First-principles data

V-Rh-Ir compound VRh6Ir (P4/mmm) by r2SCAN → states at the Fermi level per eV per atom of its element (V 3d) 1.01, states at the Fermi level per eV per atom of its element (Rh 4d) 0.86, states at the Fermi level per eV per atom of its element (Ir 5d) 1.53
La2PtSn3 (Cm) by r2SCAN → elastic constant (C44) 32.5 GPa, elastic constant (C55) 22.2 GPa, elastic constant (C66) 31.4 GPa, elastic constant (C15) -8.3 GPa, elastic constant (C25) 8.9 GPa, elastic constant (C35) 1.4 GPa
C18H17BrOTi (P-1) by r2SCAN+rVV10 → electron density of states mass 9.6 m_e, effective density of conduction states at 300 K 7.5e+20 per cm³, distance to the next conduction band 0.00 eV, hole mass 30 m_e, hole density of states mass 13 m_e, effective density of valence states at 300 K 1.1e+21 per cm³
C12H12CdN12 (P-1) by r2SCAN+rVV10 → elastic constant (C44) 3.9 GPa, elastic constant (C55) 16.4 GPa, elastic constant (C66) 13.1 GPa, elastic constant (C14) 2.0 GPa, elastic constant (C15) -13.7 GPa, elastic constant (C16) -15.8 GPa